Simulation summary

Task: estimate the LAK on r2SCAN geometries result for an In atom (neighbours O at 2.04, 2.15, 2.16 and 2.28 Å; H at 1.86 Å; nearest metal Ga at 3.23 Å; 1.86 Å from the defect) at an O vacancy holding two H (charge 0; as two H on metals; the missing O was bonded to 2 In, 1 Ga and 1 Zn; nearest metals In at 2.0 Å, In at 2.2 Å, Ga at 2.3 Å, Zn at 2.8 Å and Ga at 3.3 Å) in amorphous multicomponent oxide with In, Ga and Zn cations in a mole ratio of 3:1:2 (remark: such values missed their lab check, which had only other elements; a learned potential made the glass; includes a lasting rearrangement of the glass).
Answer: QCC C_Q for In-115 165 MHz and electric-field-gradient (EFG) asymmetry η 0.32

Q: What does LAK on r2SCAN geometries give for an In atom (bonded to 5 O at 2.04 to 2.32 Å) in amorphous indium gallium oxide with an atomic In:Ga ratio of 1:1 (quenched structure 7, no defects) (remark: such values missed their lab check, which had only other elements; a learned potential made the glass)?
A: The QCC C_Q for In-115 is -409 MHz.

Task: estimate the DFT (r2SCAN) result for an In atom (bonded to 5 O; to 6 O without the defect; 2.50 Å from the defect) at an O vacancy (charge 0; the missing O was bonded to 3 In; nearest metals In at 1.9 Å, In at 1.9 Å, In at 2.5 Å, In at 3.0 Å and Ga at 3.4 Å) in amorphous In-Ga-Zn oxide (In:Ga:Zn = 3:2:1) (remark: such values missed their lab check, which had only other elements; a learned potential made the glass).
Answer: QCC C_Q for In-115 190 MHz and electric-field-gradient (EFG) asymmetry η 0.55

Task: estimate the HSE06 on r2SCAN geometries result for an In atom (bonded to 5 O; 2.19 Å from the defect) at an O vacancy (charge +2; the missing O was bonded to 2 In and 2 Zn; nearest metals Zn at 2.0 Å, In at 2.2 Å, Zn at 2.3 Å, In at 2.4 Å and In at 3.6 Å) in amorphous indium zinc oxide with an atomic In:Zn ratio of 2:1 (remark: such values missed their lab check, which had only other elements; a learned potential made the glass; includes a lasting rearrangement of the glass).
Answer: QCC C_Q for In-115 162 MHz

Q: What does HSE06 on r2SCAN geometries give for an In atom (bonded to 6 O; 3.71 Å from the defect) at an O vacancy (charge +2; the missing O was bonded to 2 In and 2 Ga; nearest metals Ga at 2.3 Å, In at 2.3 Å, Ga at 2.4 Å, In at 2.6 Å and Ga at 3.4 Å) in amorphous In-Ga oxide (In:Ga = 3:1) (remark: such values missed their lab check, which had only other elements; a learned potential made the glass; includes a lasting rearrangement of the glass)?
A: The QCC C_Q for In-115 is -187 MHz.

Q: What does LAK on r2SCAN geometries give for an In atom (bonded to 4 O; to 5 O without the defect; 2.41 Å from the defect) at an O vacancy holding one H (charge +1; as H on metal; the missing O was bonded to 2 In and 2 Zn; nearest metals Zn at 1.9 Å, Zn at 2.2 Å, In at 2.4 Å, In at 2.4 Å and Zn at 3.1 Å) in amorphous indium zinc oxide with an atomic In:Zn ratio of 1:3 (remark: such values missed their lab check, which had only other elements; a learned potential made the glass)?
A: The QCC C_Q for In-115 is 185 MHz.

Q: What does r2SCAN with semicore states give for an In atom (bonded to 5 O at 2.08 to 2.25 Å) in amorphous indium zinc oxide with an atomic In:Zn ratio of 1:1 (quenched structure 5, no defects) (remark: such values missed their lab check, which had only other elements; a learned potential made the glass)?
A: The QCC C_Q for In-115 is -266 MHz.

Q: What does DFT (r2SCAN) give for an In atom (bonded to 5 O and 1 H; to 5 O without the defect; 2.02 Å from the defect) at two interstitial H from a split H2 (charge 0; as one H on metal and a hydroxyl; the metals nearest to either H are In at 1.9 Å, In at 2.0 Å, In at 2.5 Å, In at 2.6 Å and In at 2.7 Å) in amorphous multicomponent oxide with In, Ga and Zn cations in a mole ratio of 10:1:1 (remark: such values missed their lab check, which had only other elements; a learned potential made the glass; the sign means little, as η is near 1)?
A: The QCC C_Q for In-115 is 211 MHz and the electric-field-gradient (EFG) asymmetry η is 0.98.

Task: estimate the LAK on r2SCAN geometries result for an In atom (bonded to 5 O at 2.12 to 2.23 Å) in amorphous multicomponent oxide with In, Ga and Zn cations in a mole ratio of 1:3:6 (quenched structure 6, no defects) (remark: such values missed their lab check, which had only other elements; a learned potential made the glass).
Answer: QCC C_Q for In-115 189 MHz

Q: What does LAK on r2SCAN geometries give for an In atom (bonded to 5 O at 2.07 to 2.37 Å) in amorphous In2O3 (quenched structure 5, no defects) (remark: such values missed their lab check, which had only other elements; a learned potential made the glass)?
A: The QCC C_Q for In-115 is -201 MHz.

Task: estimate the HSE06 on r2SCAN geometries result for an In atom (bonded to 5 O; 3.20 Å from the defect) at an O vacancy (charge +2; the missing O was bonded to 2 In and 1 Zn; nearest metals Zn at 1.9 Å, In at 1.9 Å, In at 2.3 Å, In at 3.1 Å and In at 3.2 Å) in amorphous In-Ga-Zn oxide (In:Ga:Zn = 4:1:1) (remark: such values missed their lab check, which had only other elements; a learned potential made the glass).
Answer: QCC C_Q for In-115 -242 MHz

Task: estimate the DFT (r2SCAN) result for an In atom (bonded to 6 O; 3.48 Å from the defect) at an O vacancy holding two H (charge 0; as two H on metals; the missing O was bonded to 4 Zn; nearest metals Zn at 1.7 Å, Zn at 2.0 Å, Zn at 2.1 Å, Zn at 2.6 Å and In at 3.1 Å) in amorphous indium zinc oxide with an atomic In:Zn ratio of 1:5 (remark: such values missed their lab check, which had only other elements; a learned potential made the glass).
Answer: QCC C_Q for In-115 117 MHz and electric-field-gradient (EFG) asymmetry η 0.64

Q: What does LAK on r2SCAN geometries give for an In atom (bonded to 5 O; 3.73 Å from the defect) at an O vacancy holding one H (charge -1; as H on metal; the missing O was bonded to 2 In and 2 Zn; nearest metals In at 1.7 Å, In at 2.0 Å, Zn at 2.3 Å, Zn at 2.9 Å and Ga at 3.6 Å) in amorphous multicomponent oxide with In, Ga and Zn cations in a mole ratio of 5:1:3 (remark: such values missed their lab check, which had only other elements; a learned potential made the glass; it may ionize in a larger cell; metals trap two of the electrons, and in HSE06 such forms are almost never as stable as charge +1)?
A: The QCC C_Q for In-115 is 150 MHz.

Task: estimate the DFT (r2SCAN) result for an In atom (bonded to 5 O; 2.84 Å from the defect) at an O vacancy holding one H (charge +1; as H on metal; the missing O was bonded to 1 In and 3 Zn; nearest metals Zn at 1.7 Å, Zn at 2.0 Å, Zn at 2.3 Å, In at 2.8 Å and In at 3.1 Å) in amorphous indium zinc oxide with an atomic In:Zn ratio of 1:2 (remark: such values missed their lab check, which had only other elements; a learned potential made the glass; includes a lasting rearrangement of the glass).
Answer: QCC C_Q for In-115 -142 MHz and electric-field-gradient (EFG) asymmetry η 0.89

Task: estimate the HSE06 on r2SCAN geometries result for an In atom (with a share of the trapped electrons; neighbours O at 2.19, 2.20 and 2.26 Å; nearest metal Zn at 2.61 Å; 2.71 Å from the defect) at interstitial H (charge -1; as a hydroxyl; nearest metals Ga at 2.4 Å, In at 2.5 Å, Ga at 2.7 Å, Zn at 2.7 Å and In at 2.7 Å) in amorphous multicomponent oxide with In, Ga and Zn cations in a mole ratio of 2:1:1 (remark: such values missed their lab check, which had only other elements; a learned potential made the glass; metals trap two of the electrons, and in HSE06 such forms are almost never as stable as charge +1; includes a lasting rearrangement of the glass).
Answer: QCC C_Q for In-115 -378 MHz and electric-field-gradient (EFG) asymmetry η 0.16

Q: What does DFT (r2SCAN) give for an In atom (bonded to 6 O; 3.98 Å from the defect) at an O vacancy (charge +2; the missing O was bonded to 2 In, 1 Ga and 1 Zn; nearest metals Ga at 1.6 Å, Zn at 2.1 Å, In at 2.6 Å, In at 2.8 Å and Zn at 3.4 Å) in amorphous multicomponent oxide with In, Ga and Zn cations in a mole ratio of 2:1:2 (remark: such values missed their lab check, which had only other elements; a learned potential made the glass)?
A: The QCC C_Q for In-115 is -189 MHz and the electric-field-gradient (EFG) asymmetry η is 0.10.

Q: What does DFT (r2SCAN) give for an In atom (bonded to 5 O; to 6 O without the defect; 3.98 Å from the defect) at an O vacancy with one H 4.4 Å away (charge +1; as H on metal; the missing O was bonded to 2 Ga and 1 Zn; the metals nearest to the vacant site are Ga at 1.8 Å, Ga at 2.0 Å, Zn at 2.7 Å, Zn at 2.9 Å and Zn at 3.2 Å) in InGaZnO4 (amorphous, quench rate = 3 K/ps) (remark: such values missed their lab check, which had only other elements; a learned potential made the glass)?
A: The QCC C_Q for In-115 is -412 MHz and the electric-field-gradient (EFG) asymmetry η is 0.23.

Q: What does HSE06 on r2SCAN geometries give for an In atom (bonded to 6 O; 2.64 Å from the defect) at interstitial H (charge -1; as a hydroxyl; nearest metals In at 2.4 Å, Ga at 2.4 Å, In at 2.6 Å, In at 2.6 Å and In at 3.1 Å) in amorphous indium gallium oxide with an atomic In:Ga ratio of 2:1 (remark: such values missed their lab check, which had only other elements; a learned potential made the glass; metals trap two of the electrons, and in HSE06 such forms are almost never as stable as charge +1; includes a lasting rearrangement of the glass)?
A: The QCC C_Q for In-115 is 279 MHz.

Q: What does DFT (r2SCAN) give for an In atom (bonded to 4 O and 1 H; to 6 O without the defect; 2.26 Å from the defect) at an O vacancy holding two H (charge +2; as one H on metal and a hydroxyl; the missing O was bonded to 2 In and 2 Ga; nearest metals Ga at 1.9 Å, Ga at 2.4 Å, In at 2.5 Å, In at 3.0 Å and In at 3.4 Å) in amorphous In-Ga-Zn oxide (In:Ga:Zn = 2:3:1) (remark: such values missed their lab check, which had only other elements; a learned potential made the glass)?
A: The QCC C_Q for In-115 is -133 MHz and the electric-field-gradient (EFG) asymmetry η is 0.47.

Task: estimate the LAK on r2SCAN geometries result for an In atom (bonded to 6 O at 2.07 to 2.27 Å) in amorphous multicomponent oxide with In, Ga and Zn cations in a mole ratio of 1:1:2 (quenched structure 8, no defects) (remark: such values missed their lab check, which had only other elements; a learned potential made the glass).
Answer: QCC C_Q for In-115 -160 MHz

Task: estimate the HSE06 on r2SCAN geometries result for an In atom (bonded to 5 O; 3.72 Å from the defect) at an O vacancy (charge +2; the missing O was bonded to 3 In; nearest metals In at 2.5 Å, In at 2.6 Å, In at 2.6 Å, In at 3.4 Å and In at 3.4 Å) in amorphous indium zinc oxide with an atomic In:Zn ratio of 5:1 (remark: such values missed their lab check, which had only other elements; a learned potential made the glass).
Answer: QCC C_Q for In-115 -267 MHz

Q: What does LAK on r2SCAN geometries give for an In atom (neighbours O at 2.03, 2.05, 2.07 and 2.12 Å; nearest metal In at 3.11 Å; 2.44 Å from the defect) at an O vacancy (charge +2; the missing O was bonded to 2 In and 1 Zn; nearest metals Zn at 2.1 Å, In at 2.4 Å, In at 2.8 Å, Zn at 3.1 Å and Zn at 3.1 Å) in amorphous multicomponent oxide with In, Ga and Zn cations in a mole ratio of 2:1:3 (remark: such values missed their lab check, which had only other elements; a learned potential made the glass; includes a lasting rearrangement of the glass)?
A: The QCC C_Q for In-115 is -281 MHz and the electric-field-gradient (EFG) asymmetry η is 0.39.

Task: estimate the LAK on r2SCAN geometries result for an In atom (bonded to 4 O; 3.47 Å from the defect) at interstitial H (charge +1; as a hydroxyl; nearest metals In at 2.4 Å, Zn at 2.5 Å, Zn at 2.6 Å, In at 2.6 Å and In at 2.6 Å) in amorphous multicomponent oxide with In, Ga and Zn cations in a mole ratio of 3:1:1 (remark: such values missed their lab check, which had only other elements; a learned potential made the glass).
Answer: QCC C_Q for In-115 -128 MHz

Task: estimate the DFT (r2SCAN) result for an In atom (bonded to 5 O; 3.99 Å from the defect) at an O vacancy (charge 0; the missing O was bonded to 2 In and 2 Zn; nearest metals In at 1.7 Å, Zn at 1.7 Å, In at 2.4 Å, Zn at 2.7 Å and Zn at 3.1 Å) in amorphous multicomponent oxide with In, Ga and Zn cations in a mole ratio of 5:1:6 (remark: such values missed their lab check, which had only other elements; a learned potential made the glass).
Answer: QCC C_Q for In-115 115 MHz and electric-field-gradient (EFG) asymmetry η 0.38

Q: What does DFT (r2SCAN) give for an In atom (bonded to 6 O; 3.67 Å from the defect) at an O vacancy holding one H (charge +1; as H on metal; the missing O was bonded to 2 Ga and 1 Zn; nearest metals Ga at 1.8 Å, Ga at 1.9 Å, Zn at 2.2 Å, Ga at 2.9 Å and Zn at 3.4 Å) in amorphous multicomponent oxide with In, Ga and Zn cations in a mole ratio of 1:3:2 (remark: such values missed their lab check, which had only other elements; a learned potential made the glass)?
A: The QCC C_Q for In-115 is 128 MHz and the electric-field-gradient (EFG) asymmetry η is 0.56.

Q: What does DFT (r2SCAN) give for an In atom (bonded to 6 O; 3.70 Å from the defect) at interstitial H (charge -1; as a hydroxyl; nearest metals Ga at 2.5 Å, Ga at 2.6 Å, In at 2.7 Å, In at 3.2 Å and Ga at 3.2 Å) in amorphous indium gallium oxide with an atomic In:Ga ratio of 1:2 (remark: such values missed their lab check, which had only other elements; a learned potential made the glass; metals trap two of the electrons, and in HSE06 such forms are almost never as stable as charge +1)?
A: The QCC C_Q for In-115 is -129 MHz and the electric-field-gradient (EFG) asymmetry η is 0.37.

Task: estimate the HSE06 on r2SCAN geometries result for an In atom (bonded to 6 O; 3.70 Å from the defect) at an O vacancy holding one H (charge +1; as H on metal; the missing O was bonded to 1 In and 3 Zn; nearest metals Zn at 1.8 Å, Zn at 1.8 Å, Zn at 2.0 Å, In at 2.4 Å and Ga at 3.6 Å) in amorphous In-Ga-Zn oxide (In:Ga:Zn = 1:1:4) (remark: such values missed their lab check, which had only other elements; a learned potential made the glass).
Answer: QCC C_Q for In-115 239 MHz